First-principles data

formula; space group; method; K0 [GPa]
MgW2O6; P2_1/c, monoclinic; DFT (PBEsol); 187